Simulation summary

* the reaction Ru(acac)3* → Ru(CH3C(O)CHC(CH2)O)(acac)2* + H* on Ru(0001) precovered with 0.6 acac per nm², 1.59 nm² cell, acac: acetylacetonate: harmonic transition-state theory on RPBE//rev-vdW-DF2 (remark: may be too fast, as any rise to the separated fragments isn't counted; the reactant is unbound in this method, so this means little) 200 °C forward rate constant, log10(k/s⁻¹) 12.0, 300 °C forward rate constant, log10(k/s⁻¹) 12.2, 400 °C forward rate constant, log10(k/s⁻¹) 12.3